Simulation summary

Task: estimate the ωB97X-D3(BJ) result for the transition state of the gas-phase ligand exchange SnH3Cl + SiH4 → SnH4 + SiH3Cl (singlet path).
Answer: Si-Cl distance (forming bond) 2.40 Å and Si-Cl Mayer bond order (forming bond) 0.60